α-GaPO4 (space group P3121) (-0.5% uniaxial strain along [11-20]) was studied in GGA-PBE, where its E(ε) − E(0) equals 0.112 meV atom⁻¹ and its uniaxial stress (tension positive) equals -0.265 GPa. Zn2CdS2Se (space group P3m1) (biaxial ε∥ = -1.2%, (0001) plane) was studied in Stillinger-Weber (force field), where its E(ε) − E(0) equals 2.870 meV atom⁻¹ and its mean in-plane stress σ∥ (positive = tensile) equals -1.714 GPa. TiTaSi2 (space group Cmmm) (ε_biax = -3% in the (001) plane, all other strains zero) was studied in PET-OMat-S (machine-learned potential), where its E(ε) − E(0) equals 28.42 meV atom⁻¹ and its mean in-plane stress σ∥ (positive = tensile) equals -10.52 GPa. Within GFN1-xTB (tight binding), Ti2CN (space group R-3m) (biaxial ε∥ = +2.25%, (0001) plane) is found to have an E(ε) − E(0) of 13.60 meV atom⁻¹ and a mean in-plane stress σ∥ (positive = tensile) of 9.415 GPa. Within MACE-MPA-0 (machine-learned potential), VTaCSi (space group R3m) (+1.2% biaxial strain in the (0001) plane) is found to have an E(ε) − E(0) of 2.934 meV atom⁻¹ and a mean in-plane stress σ∥ (positive = tensile) of 2.988 GPa. SnSi3O8 (space group C2) (biaxial ε∥ = +3%, (001) plane) was studied in rigid-ion Morse (force field), where its E(ε) − E(0) equals 2.415 meV atom⁻¹ and its mean in-plane stress σ∥ (positive = tensile) equals 0.759 GPa. Within GFN1-xTB (tight binding), MoSSe (space group P-6m2) (ε_biax = +2% in the (0001) plane, all other strains zero) (remark: doubtful: it relaxed to a cell whose proportions differ from the given one's by over 8%) is found to have an E(ε) − E(0) of 7.938 meV atom⁻¹ and a mean in-plane stress σ∥ (positive = tensile) of 3.222 GPa. Tl12NFBr8 (space group P4/m) (strained +4.5% in shear between [001] and [100]) was studied in SevenNet-l3i5 (machine-learned potential), where its E(ε) − E(0) equals 1.183 meV atom⁻¹ and its τ_shear equals 0.242 GPa. Within MACE-MPA-0+D3(BJ) (machine-learned potential), monoclinic NiP2 (space group C2/c) (-0.8% biaxial strain in the (100) plane) is found to have an E(ε) − E(0) of 2.524 meV atom⁻¹ and a mean in-plane stress σ∥ (positive = tensile) of -3.618 GPa. Within GGA-PBE, Zn2CdMgO4 (space group Pm) (biaxial ε∥ = +1%, (100) plane) is found to have an E(ε) − E(0) of 0.642 meV atom⁻¹ and a mean in-plane stress σ∥ (positive = tensile) of 0.803 GPa. Ni3Te2 (space group P21/m) (biaxial ε∥ = +1%, (001) plane) was studied in PET-MAD-S 1.6 (machine-learned potential), where its E(ε) − E(0) equals 1.458 meV atom⁻¹ and its mean in-plane stress σ∥ (positive = tensile) equals 1.311 GPa. GaAl4N5 (space group R3m) (biaxial ε∥ = +1.6%, (0001) plane) was studied in PET-MAD-S 1.6 (machine-learned potential), where its E(ε) − E(0) equals 7.790 meV atom⁻¹ and its mean in-plane stress σ∥ (positive = tensile) equals 7.263 GPa. lanthanum yttrium oxide (space group P3m1) (biaxial ε∥ = +2.4%, (0001) plane) was studied in GGA-PBE, where its E(ε) − E(0) equals 12.40 meV atom⁻¹ and its mean in-plane stress σ∥ (positive = tensile) equals 5.374 GPa. AlSc4N5 (space group I4/m) (-0.75% uniaxial strain along [001]) was studied in PET-MAD-S 1.6 (machine-learned potential), where its E(ε) − E(0) equals 0.752 meV atom⁻¹ and its uniaxial stress (tension positive) equals -2.912 GPa. Within PET-MAD-S 1.6 (machine-learned potential), Ga3PAs2 (space group P63mc) (biaxial ε∥ = -0.8%, (10-10) plane) is found to have an E(ε) − E(0) of 1.215 meV atom⁻¹ and a mean in-plane stress σ∥ (positive = tensile) of -1.178 GPa. Ti3SiSe8 (space group C2/m) (ε_biax = -2.4% in the (100) plane, all other strains zero) was studied in PET-OMat-S (machine-learned potential), where its E(ε) − E(0) equals 12.48 meV atom⁻¹ and its mean in-plane stress σ∥ (positive = tensile) equals -3.976 GPa. Within PET-OMat-S (machine-learned potential), Hf4ZrC5 (space group I4/mmm) (+0.75% biaxial strain in the (001) plane) is found to have an E(ε) − E(0) of 2.328 meV atom⁻¹ and a mean in-plane stress σ∥ (positive = tensile) of 3.878 GPa. NiCo4Si10 (space group C2/m) (under uniaxial strain of -0.8% in the [001] direction) was studied in GFN1-xTB (tight binding), where its E(ε) − E(0) equals 0.238 meV atom⁻¹ and its uniaxial stress (tension positive) equals -0.710 GPa. Sn3Ag5Au4 (space group P3m1) (ε_biax = +2.4% in the (0001) plane, all other strains zero) was studied in PET-OMat-S (machine-learned potential), where its E(ε) − E(0) equals 11.45 meV atom⁻¹ and its mean in-plane stress σ∥ (positive = tensile) equals 3.619 GPa. ZrGe2SiO8 (space group Cmmm) (biaxial ε∥ = -0.8%, (001) plane) was studied in GGA-PBEsol, where its E(ε) − E(0) equals 1.718 meV atom⁻¹ and its mean in-plane stress σ∥ (positive = tensile) equals -3.118 GPa. Within PET-MAD-S 1.6 (machine-learned potential), SnSi3CGe3 (space group Cm) (biaxial ε∥ = +3%, (001) plane) is found to have an E(ε) − E(0) of 17.81 meV atom⁻¹ and a mean in-plane stress σ∥ (positive = tensile) of 4.706 GPa. Within WC, MoW2Si6 (space group C222) (biaxial ε∥ = +1.5%, (001) plane) is found to have an E(ε) − E(0) of 7.822 meV atom⁻¹ and a mean in-plane stress σ∥ (positive = tensile) of 5.988 GPa. Within MACE-MPA-0 (machine-learned potential), RuCo4Cu (space group C2/m) (-1.2% uniaxial strain along [100]) is found to have an E(ε) − E(0) of 1.564 meV atom⁻¹ and a uniaxial stress (tension positive) of -3.548 GPa. LaY3N4 (space group Cmmm) (+2% biaxial strain in the (001) plane, other dimensions held) was studied in GGA-PBEsol, where its E(ε) − E(0) equals 14.16 meV atom⁻¹ and its mean in-plane stress σ∥ (positive = tensile) equals 7.193 GPa.